Computed values

Calculations on a neutral As-on-P antisite in Hf2AsP (space group P63/mmc) (32-atom cell, from the pure elements) with SevenNet-l3i5 (machine-learned potential) yield a formation energy of 0.7 eV.

Calculations on a neutral missing scandium atom in monoclinic As6Ca3HfSc2 (space group C2/m, monoclinic) (36-atom simulation cell, with respect to the elemental phases) with r²SCAN yield a formation energy of 5.0 eV.

Calculations on a neutral missing antimony atom (site 3 of 4) in monoclinic AlAs2Ga5Sb4 (space group Pm, monoclinic) (24-atom simulation cell, with respect to the elemental phases) with r²SCAN yield a formation energy of 3.0 eV.

With PBEsol, we obtain for a neutral cobalt-on-silicon antisite defect (site 1 of 3) in cubic Co8Mn3Si5 (space group Pm-3m, cubic) (32-atom simulation cell, with respect to the elemental phases) a formation energy of 1.0 eV.

With AM05, we obtain for a neutral missing oxygen atom (next to 1 Si) in tetragonal GeO8Si2Sn (space group P-4, tetragonal) (24-atom simulation cell, with respect to the elemental phases) (remark: doubtful: it includes the strain energy of another functional's geometry) a formation energy of 3.2 eV.

Calculations on a neutral missing nitrogen atom (site 2 of 4) in orthorhombic AlIn3N4 (space group Pmn2_1, orthorhombic) (32-atom simulation cell, with respect to the elemental phases) with HSE06 (remark: doubtful: it includes the strain energy of another functional's geometry) yield a formation energy of 2.7 eV.

Calculations on a neutral indium self-interstitial in monoclinic Al7InN8 (space group Cm, monoclinic) (32-atom simulation cell, with respect to the elemental phases) with LDA (remark: doubtful: it includes the strain energy of another functional's geometry) yield a formation energy of 10.5 eV.

With PET-OMat-S (machine-learned potential), we obtain for a neutral gold self-interstitial in hexagonal AuN2SiTi4 (space group P-6m2, hexagonal) (32-atom simulation cell, with respect to the elemental phases) a formation energy of 1.5 eV.

Calculations on a neutral missing arsenic atom (next to 4 Ga) in monoclinic As2Ga3InN2 (space group Pm, monoclinic) (32-atom simulation cell, with respect to the elemental phases) with LDA (remark: doubtful: it includes the strain energy of another functional's geometry) yield a formation energy of 1.1 eV.

With HSE06, we obtain for a neutral rhodium-on-aluminum antisite defect in tetragonal AlMg2Rh2 (space group P4/mbm, tetragonal) (40-atom simulation cell, with respect to the elemental phases) (remark: doubtful: it includes the strain energy of another functional's geometry) a formation energy of 2.5 eV.

With r²SCAN, we obtain for a neutral missing strontium atom (8-fold site) in monoclinic Cr2O8Sr3 (space group C2, monoclinic) (26-atom simulation cell, with respect to the elemental phases) a formation energy of 6.0 eV.

Calculations on neutral interstitial neon in monoclinic Ag2Al6Ga (space group C2/m, monoclinic) (27-atom simulation cell, with respect to the elemental phases) with HSE06 (remark: doubtful: it includes the strain energy of another functional's geometry) yield a formation energy of 3.8 eV.

Calculations on a neutral scandium-on-magnesium antisite defect in monoclinic Mg2ScZn9 (space group C2/m, monoclinic) (36-atom simulation cell, with respect to the elemental phases) with r²SCAN yield a formation energy of -1.1 eV.

Calculations on a neutral O interstitial in HgSb2 (space group P-3m1) (27-atom cell, Sb-rich) with r2SCAN+rVV10 (remark: doubtful: it includes the strain energy of another functional's geometry) yield a formation energy of -1.1 eV.

Calculations on neutral interstitial hydrogen in tetragonal BiS4Sr3 (space group I4/mmm, tetragonal) (32-atom simulation cell, with respect to the elemental phases) with HSE06 (remark: doubtful: it includes the strain energy of another functional's geometry) yield a formation energy of 0.1 eV.

With PET-MAD-S 1.6 (machine-learned potential), we obtain for a neutral Zr vacancy in ScZrPd4Ga2 (space group P-6m2) (32-atom cell, from the pure elements) a formation energy of 3.6 eV.

With SevenNet-l3i5 (machine-learned potential), we obtain for a neutral nickel-on-platinum antisite defect in tetragonal CoFeNiPt (space group I-4m2, tetragonal) (32-atom simulation cell, with respect to the elemental phases) a formation energy of 0.2 eV.

Calculations on a neutral missing cobalt atom in cubic CoInRhSc (space group F-43m, cubic) (32-atom simulation cell, with respect to the elemental phases) with PET-OMat-S (machine-learned potential) yield a formation energy of 0.2 eV.

Calculations on a neutral missing molybdenum atom in hexagonal CMoNNb (space group P-6m2, hexagonal) (32-atom simulation cell, with respect to the elemental phases) with r²SCAN yield a formation energy of 3.9 eV.

With revTPSS, we obtain for a neutral sulfur self-interstitial in rhombohedral HgS2SeZn2 (space group R3m, rhombohedral) (24-atom simulation cell, with respect to the elemental phases) (remark: doubtful: it includes the strain energy of another functional's geometry) a formation energy of 2.7 eV.

With r2SCAN+rVV10, we obtain for a neutral missing zirconium atom in tetragonal Ni9TiZr2 (space group P4/mmm, tetragonal) (48-atom simulation cell, with respect to the elemental phases) a formation energy of 3.2 eV.

Calculations on a neutral missing oxygen atom (site 1 of 3) in triclinic BaBiBO4 (barium bismuth oxyborate) (space group P-1, triclinic) (28-atom simulation cell, with respect to the elemental phases) with HSE06 yield a formation energy of 5.7 eV.

Calculations on a neutral Sr interstitial in Sr6Mg2N (space group Fm-3m) (36-atom cell, from the pure elements) with LDA (remark: doubtful: it includes the strain energy of another functional's geometry) yield a formation energy of 1.4 eV.

With r²SCAN, we obtain for a neutral Pt-on-Nb antisite in NbPtPd4 (space group Cmmm) (36-atom cell, from the pure elements) a formation energy of 1.6 eV.

With PBEsol, we obtain for a neutral Cs vacancy in CsFe2S3 (space group C2/m) (24-atom cell, from the pure elements) a formation energy of 3.0 eV.

Calculations on a neutral yttrium-on-scandium antisite defect in rhombohedral As8Sc3Y5 (space group R-3m, rhombohedral) (32-atom simulation cell, with respect to the elemental phases) with PBEsol yield a formation energy of -0.3 eV.

Calculations on a neutral aluminum-on-boron antisite defect (site 1 of 3) in triclinic AlAs2B (space group P1, triclinic) (24-atom simulation cell, with respect to the elemental phases) with SevenNet-0 (machine-learned potential) yield a formation energy of -0.6 eV.

Calculations on a neutral zinc self-interstitial in monoclinic CdHg4S6Zn (space group Cm, monoclinic) (36-atom simulation cell, with respect to the elemental phases) with PET-OMAD-S (machine-learned potential) yield a formation energy of 1.0 eV.

Calculations on a neutral aluminum self-interstitial in monoclinic AlGa2P3 (space group Cm, monoclinic) (36-atom simulation cell, with respect to the elemental phases) with PBEsol yield a formation energy of 3.5 eV.

With SevenNet-l3i5 (machine-learned potential), we obtain for a neutral aluminum-on-zirconium antisite defect in hexagonal Al3TiZr2 (space group P6_3/mmc, hexagonal) (36-atom simulation cell, with respect to the elemental phases) a formation energy of 0.3 eV.

With LDA, we obtain for neutral interstitial hydrogen in hexagonal NbS8Ta2W (space group P-6m2, hexagonal) (36-atom simulation cell, with respect to the elemental phases) (remark: doubtful: it includes the strain energy of another functional's geometry) a formation energy of -1.0 eV.

With HSE06, we obtain for a neutral Au interstitial in Sr2AuBi (space group P4/mmm) (32-atom cell, from the pure elements) (remark: doubtful: it includes the strain energy of another functional's geometry) a formation energy of -0.1 eV.